{"compound": "Ba2SrMgSe2S2", "space_group": "P2/m", "system": "2 + 2 superlattice", "method": "BEEF-vdW", "remark": "doubtful: it includes the strain energy of another functional's geometry", "heat of formation [eV/atom]": -1.9}
{"compound": "trigonal Ag4Au2InSn", "space_group": "#156", "system": "2 + 2 superlattice", "method": "r2SCAN", "heat of formation [eV/atom]": 0.1}
{"compound": "orthorhombic LaTeO", "space_group": "#64", "method": "PBEsol", "heat of formation [eV/atom]": -2.4}
{"compound": "trigonal CrMoP2", "space_group": "#164", "system": "1 + 1 superlattice", "method": "r2SCAN", "heat of formation [eV/atom]": -0.5}